Computed values

Calculations on Sc_Si in 3C-silicon carbide (F-43m, #216) (μ_tot(q = +1) = 0 μB, μ_tot(q = 0) = 1 μB) with HSE06 (remark: the spin is unsure; may be a broken-symmetry spin state) yield a (1+/0) CTL above the VBM of 0.05 eV and a (1+/0) CTL below the CBM of 2.18 eV.